Formula; Symmetry; System; Functional; Remark; Substitution energy [eV]
Mn₂Au₃Al; P4mm; Pt substitutional on Au (Pt_Au) (next to 4 Al, 1 Au and 5 Mn), 1/12 substitution; MS0; doubtful: it includes the strain energy of another functional's geometry; -0.83
Ti₄Ni₃; R-3; Mn substitutional on Ti (Mn_Ti) (site 1 of 3), 1/16 substitution; PET-OMat-S (machine-learned potential); -; -1.09
Ru₂Al₃; I4/mmm; Au substitutional on Al (Au_Al) (next to 6 Al and 8 Ru), 1/15 substitution; HSE06 hybrid DFT; doubtful: it includes the strain energy of another functional's geometry; 2.89
Nb₃VGa₂C₂; P3m1; Al substitutional on Ga (Al_Ga) (next to 6 Ga, 3 Nb and 3 V), 1/8 substitution; HSE06 hybrid DFT; -; 0.07
Mg₃Cd₂ZnS₆; P3m1; Ga substitutional on Zn (Ga_Zn), 1/4 substitution; r2SCAN meta-GGA; -; 1.42
ScTl₂SbTe₄; P2/m; Hg substitutional on Tl (Hg_Tl) (site 1 of 2), 1/8 substitution; DFT (PBEsol); -; 0.54
MnFeCo₂Ni₄; P-4m2; Pd substitutional on Ni (Pd_Ni) (next to 4 Co, 2 Fe, 2 Mn and 4 Ni), 1/16 substitution; DFT (PBEsol); -; 0.28
Ta2CrCo3; R-3m; Fe substituting for Co, 1 in 12; HSE06 hybrid DFT; -; 0.68
PdSe2; Pa-3; Ca substituting for Pd, 1 in 16; vdW-DF3-opt2; -; -2.33
enargite-type Cu₃SbS₄; -; Ta substitutional on Sb (Ta_Sb), 1/4 substitution; r2SCAN meta-GGA; -; -2.81
PbSnS₂; P2₁/c; Al substitutional on Pb (Al_Pb), 1/8 substitution; BEEF-vdW; -; 0.13
Ga5PAs3Sb; R3m; Bi substituting for As (site 1 of 3), 1 in 12; PBEsol+D3; doubtful: it includes the strain energy of another functional's geometry; 1.00
ordered In₁.₅Ga₀.₅S₂Te; Cm; N substitutional on S (N_S) (site 4 of 4), 1/12 substitution; PET-OMAD-S (machine-learned potential); -; 2.83
Cd₄GeSe₆; Cc; Ga substitutional on Cd (Ga_Cd) (site 2 of 4), 1/16 substitution; PET-OMat-S (machine-learned potential); -; 0.46
strontium hafnium oxide (SrHfO₃); Pnma; K substitutional on Sr (K_Sr), 1/8 substitution; AM05; doubtful: it includes the strain energy of another functional's geometry; 4.65
TiAg₃Zn₁₂; P4/mmm; In substitutional on Ag (In_Ag) (site 1 of 2), 1/6 substitution; r2SCAN meta-GGA; -; 0.87